{"formula": "hexagonal Li5MnOF5", "sg": "P-6m2, hexagonal", "xc": "r2SCAN+U", "formation energy [eV atom⁻¹]": -2.92}
{"formula": "NaAgMnBr4", "sg": "Imma", "xc": "r2SCAN+U+rVV10", "effective mass of holes in the b direction [m_0]": 1.4, "mh* along c [m_0]": 6.2, "mh* along a [m_0]": 9.9}